Simulation summary

crystal; symmetry; system; functional; remark; result
SrSn2Se3; P-3m1; -; SevenNet-0 (machine-learned potential); -; "shear modulus (Hill average) 19.03 GPa; Young's modulus (Hill average) 49.87 GPa; elastic constant C11 68.36 GPa; elastic constant C12 27.49 GPa; elastic constant C13 36.19 GPa; elastic constant C33 57.69 GPa"
Ca3YPt4; I4/mmm; neutral Pt vacancy (VPt), 32-atom supercell; vdW-DF3-opt1; doubtful; density of states within about 0.4 eV of the Fermi level 0.344 states/eV per atom
ThAsS; P4/nmm; neutral C at an interstitial site (C(i)), 24-atom supercell; MS2; -; density of states within about 0.4 eV of the Fermi level 0.269 states/eV per atom
SrMg2O3; Immm; (100) surface, 8.3 Å film; DFT (PBEsol); -; surface energy 1.46 J/m2
MgSn4Te5; C2/m; Pb at the Sn position (PbSn) (site 2 of 2), 1 in every 12 substituted; DFT (PBEsol); -; "lattice constant a 7.629 Å; lattice constant b 4.419 Å; lattice constant c 18.16 Å; mean distance from the doped site to its 6 nearest neighbours 3.199 Å; change in volume per atom 0.580 %"
phosphorus(V) bromide; Pbcm; (010) facet, d_slab = 8.8 Å; WC; -; electron affinity 3.93 eV
Sr2Ag2In; P4/mbm; -; HISS; -; density of states within about 0.2 eV of the Fermi level 0.426 states/eV per atom
monoclinic hafnium(IV) oxide; P21/c; (100) facet, d_slab = 10.0 Å; mBEEF; doubtful: it includes the strain energy of another functional's geometry; surface energy 1.68 J/m2
Mg5ZnO6; P4/mmm; Cd at the Zn position (CdZn), 1 in every 4 substituted; r2SCAN meta-GGA; -; "calculated widest gap near the Fermi level 2.862 eV; calculated gap between filled and empty levels 2.862 eV"
La2WO6; P21/c; neutral H at an interstitial site (H(i)), 36-atom supercell; CAM-B3LYP; -; "calculated gap between filled and empty levels 4.547 eV; net spin moment of the cell 1 μB; largest spin moment on one atom 0.474 μB"
Rb3BiS4; I-43m; -; revTPSS; -; hole mass (harmonic mean over directions) 2.224 m_e
SrMgZn2Ge2; P-3m1; -; DFT (PBEsol); -; formation energy -0.35 eV/atom
Ti3FeRh2; P4/mmm; -; DFT (PBEsol); -; density of states within about 0.2 eV of the Fermi level 0.912 states/eV per atom
Hf10Zn4AlGa; Cmmm; -; r2SCAN meta-GGA; -; "density 11.76 g/cm³; mean distance to the nearest neighbour 2.924 Å; lattice constant a 6.073 Å; lattice constant b 16.41 Å; lattice constant c 6.072 Å; mean distance from Al to its 12 nearest neighbours 3.044 Å"
SrAg2InGa; Imm2; -; DFT (PBEsol); -; elastic Debye temperature 186.6 K
Sr3Hf2O7; Ccce; -; DFT (PBEsol); -; "calculated widest gap near the Fermi level 4.109 eV; calculated gap between filled and empty levels 4.109 eV"
ordered W0.6Mo0.4Si2; I4/mmm; Sb at the Si position (SbSi) (site 2 of 5), 10% Sb-doped; TPSS; -; density of states within about 0.4 eV of the Fermi level 0.220 states/eV per atom
La2ScRh4Ge3; C222; Zn substituting for Ge (5-fold site), 1 in 9; r2SCAN meta-GGA; -; substitution energy 1.27 eV
HfZr2TaSe8; C2/m; Sb at the Se position (SbSe) (site 4 of 4), 1 in every 16 substituted; r²SCAN+D3(BJ)-ATM; doubtful; substitution energy 2.56 eV
Rh2CoAl; Fm-3m; (110) facet, d_slab = 8.3 Å; SevenNet-l3i5 (machine-learned potential); -; surface energy 1.91 J/m2
Sc2Cu2In; P4/mbm; (100) facet, d_slab = 3.6 Å; DFT (PBEsol); -; calculated band gap 0.00 eV
Ti4NbGa3; I4/mcm; (101) facet, d_slab = 11.2 Å; r2SCAN meta-GGA; -; "density of states within about 0.2 eV of the Fermi level 0.771 states/eV per atom; spin polarisation near the Fermi level -2.49 %; largest spin moment on one atom 1.240 μB"
PbSn2ZnS4; P1; Cu at the Zn position (CuZn), 1 in every 4 substituted; HSE06 hybrid DFT; doubtful: it includes the strain energy of another functional's geometry; substitution energy 1.82 eV
HfTiCu3; P4/nmm; (100) surface, 4.8 Å film; DFT (PBEsol); -; density of states within about 0.2 eV of the Fermi level 1.007 states/eV per atom
GaAl3N2Sb2; Cmm2; -; DFT-LDA; -; density of states within about 0.4 eV of the Fermi level 0.220 states/eV per atom
Co2Cu2Al; I4/mmm; (101) surface, 8.2 Å film; DFT (PBEsol); -; net magnetic moment 0.42 μB/atom
YAuSi; P-6m2; (11-20) facet, d_slab = 4.3 Å; r2SCAN meta-GGA; -; "mean distance to the nearest neighbour 2.643 Å; distance between the film's outermost nuclei 2.280 Å; shortest distance between two atoms 2.478 Å"
Cs2Bi2O5; P1; -; PBEsol+D3(BJ); doubtful; hole mass (harmonic mean over directions) 1.467 m_e
GeSbTe; Pnna; sheet, 1 layer; r2SCAN meta-GGA; -; hole mass (harmonic mean over directions) 0.661 m_e
FrCdP; P4/nmm; (101) facet, d_slab = 8.0 Å; r2SCAN meta-GGA; -; ionization energy 3.45 eV
K2CuBrCl6; I4/mmm; -; r2SCAN meta-GGA; -; formation energy -1.13 eV/atom
Mn2Co5Ni; I4/mmm; vanadium at the Mn position, 1 in every 8 substituted; MACE-MPA-0 (machine-learned potential); -; substitution energy -0.60 eV